Calculated properties

Q: What does PBEsol on r2SCAN geometries give for W-site Zr in amorphous W36Si14N50 (sample mean, one value per site) (remark: not checked against measurements; a learned potential made the glass)?
A: The E_sub (vs. bulk Zr and bulk W) is -2.23 eV.

Task: estimate the r2SCAN+rVV10 result for the band of the antisymmetric Si-C stretch of CH3 bonded to Si (mixed with the rock of CH3 bonded to Si; 2 modes per cell) at the reacting site after the step O-H* + SiMe3(NMe2) → O-SiMe3* + HNMe2 on Si0.5Ge0.5(100) with each dimer bearing OH at its Si end and H at its Ge end, on alternating sides from dimer to dimer along the row (simulation cell of 1.2 nm²) (remark: one random arrangement of the alloy; the product may have lower forms).
Answer: intensity-weighted average harmonic wavenumber 703 cm⁻¹